| Formula | Space group | Case | Method | Electronic density of states near the Fermi level (within about 0.4 eV) [states/eV per atom] |
|---|---|---|---|---|
| La8SiSb5 | #82 | - | r2SCAN+SOC | 0.876 |
| ordered Hf1.5Zr0.5N | #164 | neutral Zr self-interstitial, 36-atom cell | DFT (LDA) | 0.600 |
| HfPd2P2 | P-3m1 | - | WC | 0.546 |
| NbCo3Al2 | #123 | Ga incorporated on the Al sublattice, 1 in 8 | r2SCAN+rVV10 | 0.517 |